DFT results

We ran r²SCAN+rVV10 on NaGaTe2 (space group #140) and found that its lattice thermal conductivity along the most conductive direction at 300 K (BTE, r2SCAN) is 2.10 W/(m·K).